First-principles data

- HfInN2F in P-6m2, no. 187, with the lattice vectors of GaHfN2F: DFT (PBE) theoretical bandgap energy 1.08 eV